Crystal & Space group & System & Theory & Remark & Result \\
\hline
LaF$_3$(0001) & - & ligand transfer F* + B(OCH3)3 → OCH3* + BF(OCH3)2, which hands OCH3 to a top La atom (originally bonded to 9 F), 1.33 nm^2 surface supercell & HSE06-D3(BJ)//r2SCAN+rVV10 & not checked against measurements; other bonds change too & overall reaction energy, separated reactants to separated products 0.36 eV; energy of the desorbed gaseous product relative to its adsorbed state 1.20 eV \\
Mn on the Si sublattice at the coincidence-site interface of B20 CoSi(001) and O-terminated α-quartz SiO$_2$(0001) & - & optimal segregation site, A = 1.54 nm² per solute, coincidence lattice of 8:7 surface meshes, azimuthal rotation 0°, SiO$_2$ strained by 2.9% and 1.8% & r2SCAN & an idealized interface, with no sites tried inside the SiO2; the partner has distorted; r2SCAN probably overstates its magnetism; the host has moments that may be an artifact; the interface was relaxed in a higher electronic state & d$_{min}$(Mn-O) at the Mn solute 2.05 Å; d$_{min}$(Mn-Co) at the Mn solute 2.31 Å; d$_{min}$(Mn-Si) at the Mn solute 2.61 Å; Bader charge on the Mn solute atom 1.07 e; Hirshfeld spin moment of the Mn solute 3.92 Bohr magnetons; V$_{Voronoi}$ of the Mn solute 15.1 Å3 \\
zinc-blende GaP & F-43m & S on P's site next to a vacancy of Ga, in its lowest form at each charge & HSE06 & the spin is unsure; not checked against measurements & relaxation volume in charge state 0 -7.6 Å3; strain derivative of the formation energy in charge state 0 under tensile biaxial strain in the (001) plane 48 meV/%; minimum ∂E$_{form}$/∂ε over orientations, uniaxial tension along [110] with lateral relaxation, charge state 0 -4 meV/%; strain sensitivity of the defect formation energy under [110] uniaxial tensile stress, signed maximum over orientations (q = 0) 51 meV/% \\
Ge(100)-(2×1), with one H on each dimer atom & - & band of the skeletal bend at N bonded to two C and Hf (mixed with the skeletal bend at Hf bonded to Ge and three N; the higher in wavenumber of 2 such; one mode per cell) at the reacting site after the step Ge-H* + Hf(NEtMe)4 → Ge-Hf(NEtMe)3* + HNEtMe, 1.3 nm² cell & PBEsol & not checked against measurements; the product may have lower forms; rough, from few k-points & in-plane IR intensity per cell (x + y) 2.4 km/mol \\
alpha-quartz SiO2 & P3221 & Al on Si's site next to interstitial F, charge -1, C1 symmetry, atom: the defect's F, with 1 Si and 1 O as neighbours & r2SCAN & - & highest single-atom vibrational wavenumber with all other atoms frozen 497 cm-1; single-atom vibrational frequency along the axis of intermediate stiffness with all other atoms frozen 333 cm-1; lowest principal Einstein frequency of the atom with the rest of the lattice held fixed 226 cm-1 \\
ScF3(100) at its sixfold site & - & reaction Sc* + F* + HCOOH(g) → Sc(HCOO)* + HF(g) at a top Sc atom (originally bonded to 6 F), 1.62 nm² cell & RPBE//r2SCAN+rVV10 & not checked against measurements & energy of reaction for ligand uptake -0.24 eV \\
excess W atom in non-crystalline GeS$_2$ & - & q = 0, ensemble mean over amorphous models, lowest-energy site in each & PBEsol on r2SCAN geometries & not checked against measurements; a learned potential made the glass; the guest binds to a flaw of the glass in some cells & solution energy with respect to elemental bulk W -1.13 eV; solution energy relative to a free W atom -10.28 eV \\
reaction H$_2$* → 2 H* on Rh(111) precovered with 2.5 MeCp per nm² & - & cell cross-section 1.57 nm^2 & optB88-vdW//rev-vdW-DF2 & not checked against measurements; an adsorbed state may be short-lived; only a state on top of the layer, and a chemisorbed one may have been missed; it may split as it lands & ΔE$_r$ (each adsorbed species calculated separately) -0.61 eV \\
F-covered bixbyite In$_2$O$_3$(111) with 3.4 F atoms per nm² & - & ligand transfer F* + AlCl(CH3)2 → CH3* + AlFCl(CH3), which hands CH3 to a top In atom (originally bonded to 3 O and 3 F), 1.78 nm^2 surface supercell & r2SCAN+rVV10 & not checked against measurements; the reagent may bind far more strongly at the surface's O & E$_{ads}$ before reaction (negative = bound) -2.35 eV \\
gaseous Ti(OH)2Br2 & - & - & ωB97X-D3(BJ) & - & permanent electric dipole moment (μ) 0.85 D \\
aqueous cleavage of the Si-O bond of SiF-O at a corner of the prism Si6O9, on the edge between its two triangles, whose other corners bear H (a cluster model of SiO2) by acid hydrolysis with H3O⁺ & - & 3 additional explicit H₂O, etchant at 1 mol L⁻¹, alternative pathway (associative) rather than the lowest found & ωB97M-V/C-PCM//B3LYP-D4 & this method missed its lab check; probably too high, as the hydronium must stay beside the bond & Gibbs free energy barrier at 25 °C (largest rise from the reactants or any preceding minimum) 113.7 kJ mol⁻¹ \\
GeSe$_2$ (amorphous) & - & reaction Se-Se + HCl → Se-Cl + H-Se of one molecule with one Se-Se bond, at one 2.34 Å bond picked for a low transition state and for a low product, with the attacked Se bonded to 1 Se and 1 Ge, and the leaving Se to 1 Se and 1 Ge at an angle of 101° to the bond & r2SCAN on r2SCAN+rVV10 geometries & barely checked against measurements; a learned potential made the glass; other bonds change too; probably about 0.2 eV too low, to judge by coupled cluster on molecules; the highest of 2 saddles; the attacked bond doesn't fully break & reaction barrier measured from the molecule's most stable state beside the bond 1.41 eV \\